Simulation summary

Q: What does PET-MAD-S 1.6 (machine-learned potential) give for ZrTiSi in Ima2, orthorhombic?
A: The volume is 17.6 Å³ per atom.